formula	space group	case	functional	result
BaCrPO6	P312	on the lattice of BaMoPO6	GGA-PBEsol	C44 34.37 GPa; max. atomic spin moment ms 1.093 μB; ν_VRH 0.274; longitudinal acoustic velocity (polycrystalline average) 5.834 km/s; isotropic aggregate VS 3.256 km/s; Debye temperature from elastic constants 453.1 K
Ti2PtAl3	R-3m	-	HSEsol+SOC	computed bandgap energy 0.0 eV